Simulation summary

BaAg2Ga5 in No. 71 / DFT (r2SCAN) / C11 72.7 GPa / C12 47.6 GPa / C13 40.3 GPa / C22 118 GPa / C23 36.8 GPa / C33 102 GPa